[r2SCAN+D3(BJ)] CaLi₂ (space group I4₁/amd): electronic density of states near the Fermi level (within about 0.4 eV) = 0.682 states/eV per atom
[GGA-PBEsol] B1 PbTe (001), d_slab = 16.1 Å: mean nearest-neighbor separation = 3.109 angstrom, height difference between the highest and lowest nuclei in the film = 12.86 angstrom, shortest interatomic distance = 3.046 angstrom
[GGA-PBEsol] TiNbRu4Al2 (space group R-3m): electronic density of states near the Fermi level (within about 0.2 eV) = 0.552 states/eV per atom, arithmetic mean of the Voigt and Reuss shear moduli = 109.6 GPa, Young's modulus E in the Hill approximation = 284.9 GPa, elastic constant C11 = 383.6 GPa, elastic constant C12 = 164.7 GPa, elastic constant C13 = 164.9 GPa
[PET-OMAD-S+D3(BJ) (machine-learned potential)] In2SeS (space group P3m1), sheet, 2 layers: cleavage energy E_cl = 0.5 J/m2
[r²SCAN] GeSi₂N₄ (space group I4̄2d), neutral missing nitrogen atom, 28-atom simulation cell: total spin moment per cell = 1 μB, largest atomic spin magnetic moment = 0.224 μB
[GGA-PBE] LiSbTe2 (space group R-3m), neutral Li-on-Sb antisite, under -1% of biaxial strain in the (0001) plane (on the ordered crystal's own axes), 28-atom cell: average displacement of first-nearest-neighbor atoms away from the defect site = -0.081 angstrom, largest host-atom relaxation distance = 0.258 angstrom
[PBEsol+D3] AuGa (001) (space group Pnma), d_slab = 6.3 Å: calculated energy gap = 0.0 eV; vs experiment: bulk AuGa (B31, Pnma): band gap = 0 eV (a metal, no gap)
[GGA-PBEsol] CsCaBr3 (space group P63/mmc): E_f = -2.1 eV per atom